Simulation summary

Task: estimate the HSE06 on r2SCAN geometries result for an O atom (bonded to 1 In and 2 Ga; 3.10 Å from the defect) at an O vacancy (charge 0; the missing O was bonded to 2 Ga and 1 Zn; nearest metals Ga at 1.5 Å, Ga at 1.6 Å, Zn at 1.9 Å, Zn at 3.1 Å and Ga at 3.7 Å) in amorphous InGaZnO<sub>4</sub> with a low mass density of 5.24 g cm⁻³ (remark: such values missed their lab check; a learned potential made the glass).
Answer: ¹⁷O NMR quadrupolar coupling parameter C_Q 6.17 MHz

Q: What does r2SCAN meta-GGA give for an O atom (bonded to 2 Ga and 1 Zn; 2.93 Å from the defect) at an O vacancy (charge 0; the missing O was bonded to 2 Ga and 1 Zn; nearest metals Ga at 1.5 Å, Ga at 1.8 Å, Ga at 3.2 Å, Zn at 3.3 Å and Zn at 3.4 Å) in a-InGaZnO (In:Ga:Zn = 1:1:2) (remark: such values missed their lab check; a learned potential made the glass; includes a lasting rearrangement of the glass)?
A: The ¹⁷O NMR quadrupolar coupling parameter C_Q is -5.80 MHz and the quadrupolar asymmetry is 0.81.

Q: What does HSE06 on r2SCAN geometries give for an O atom (bonded to 4 Ga; 3.23 Å from the defect) at an O vacancy (charge 0; the missing O was bonded to 4 Ga; nearest metals Ga at 1.4 Å, Ga at 2.0 Å, Ga at 2.1 Å, Ga at 2.2 Å and Ga at 3.4 Å) in Ga<sub>2</sub>O<sub>3</sub> in the amorphous state (remark: such values missed their lab check; a learned potential made the glass)?
A: The ¹⁷O NMR quadrupolar coupling parameter C_Q is -2.18 MHz.